Q: What does HSE06 give for Ti on Ga's site with added H near the interface of amorphous Al2O3 on β-Ga2O3(-201) (2.3 Å from interface 1 on the β-Ga₂O₃ side) (remark: one site in one model; its depth differs with its charge; not checked against measurements)?
A: The (+2/+1) trap energy level above the β-Ga₂O₃ valence band (E_T − E_V) is 3.36 eV.